[rev-vdW-DF2 on r2SCAN+rVV10 geometries] a-Si2N2O, one triplet O2 molecule (remark: not checked against measurements; a learned potential made the glass; the search can miss sites where the gas takes an electron or reacts): solution energy at the lowest site (from the free gas, negative if bound, median over 5 cells) = 0.10 eV
[rev-vdW-DF2 on r2SCAN+rVV10 geometries] hydrogen-free silicon oxycarbide glass with 9 atomic percent carbon (simulated as Si42C10O64), one CH4 molecule (remark: not checked against measurements; the glass is a bond-switching model): solution energy at the lowest site (from the free gas, negative if bound, median over 5 cells) = -0.36 eV
[rev-vdW-DF2 on r2SCAN+rVV10 geometries] hydrogenated amorphous silicon carbonitride (SiCN:H) with 21% H (modelled as Si46N32C26H28), one triplet O2 molecule (remark: not checked against measurements; the glass is a bond-switching model; the search can miss sites where the gas takes an electron or reacts; for the intact gas, which may also react with the glass; in some cells the gas is partly an ion, which semilocal DFT favours, or some of the gas's spin passes to the glass, or another electronic state may be lower): solution energy at the lowest site (from the free gas, negative if bound, median over 5 cells) = -0.31 eV
[PBE0-D3(BJ) on r2SCAN+rVV10 geometries] a-SiCN:H (39 at.% H, Si36N22C28H54), one triplet O2 molecule (remark: not checked against measurements; the glass is a bond-switching model; the search can miss sites where the gas takes an electron or reacts): solution energy at the lowest site (from the free gas, negative if bound, median over 5 cells) = -0.20 eV
[r2SCAN+rVV10] amorphous SiBCN with 8% H (modelled as Si28B24N54C8H10), one He atom (remark: not checked against measurements; the glass is a bond-switching model): solution energy at the lowest site (from the free gas, negative if bound, median over 5 cells) = -0.05 eV, solution energy at the lowest site with zero-point energy (from the free gas, negative if bound, median over 5 cells) = -0.03 eV
[r2SCAN+rVV10] BSG (Si30B8O72, B:Si = 4:15), one H2 molecule (remark: not checked against measurements; the glass is a bond-switching model): solution energy at the lowest site (from the free gas, negative if bound, median over 5 cells) = -0.13 eV, solution energy at the lowest site with zero-point energy (from the free gas, negative if bound, median over 5 cells) = -0.07 eV
[PBE0-D3(BJ) on r2SCAN+rVV10 geometries] a-ZrO2, one Ne atom (remark: not checked against measurements; a learned potential made the glass): solution energy at the lowest site (from the free gas, negative if bound, median over 5 cells) = 0.45 eV
[r2SCAN+rVV10] carbon-bridged OSG (SiCOH) with bridging CH2:O = 1:3 (model Si32C16O48H32), one HF molecule (remark: not checked against measurements; the glass is a bond-switching model): solution energy at the lowest site (from the free gas, negative if bound, median over 5 cells) = -0.59 eV, solution energy at the lowest site with zero-point energy (from the free gas, negative if bound, median over 5 cells) = -0.51 eV
[r2SCAN+rVV10] densified form of amorphous SiO2, one CO molecule (remark: not checked against measurements; the glass is a bond-switching model): solution energy at the lowest site (from the free gas, negative if bound, median over 5 cells) = -0.10 eV, solution energy at the lowest site with zero-point energy (from the free gas, negative if bound, median over 5 cells) = -0.05 eV
[rev-vdW-DF2 on r2SCAN+rVV10 geometries] amorphous SiC:H dielectric whose H atomic fraction is 42% (represented by Si40C44H60), one Ne atom (remark: not checked against measurements; the glass is a bond-switching model): solution energy at the lowest site (from the free gas, negative if bound, median over 5 cells) = -0.04 eV
[rev-vdW-DF2 on r2SCAN+rVV10 geometries] Si40O40N18C10H14 model of amorphous SiOCN with 11 at.% hydrogen, one Cl2 molecule (remark: not checked against measurements; the glass is a bond-switching model; for the intact gas, which may also react with the glass): solution energy at the lowest site (from the free gas, negative if bound, median over 5 cells) = -0.69 eV
[PBE0-D3(BJ) on r2SCAN+rVV10 geometries] a-Si:H with C_H = 10 at.% (simulation cell: H12Si108), one H2O molecule (remark: not checked against measurements; a learned potential made the glass; for the intact gas, which may also react with the glass): solution energy at the lowest site (from the free gas, negative if bound, median over 5 cells) = -0.44 eV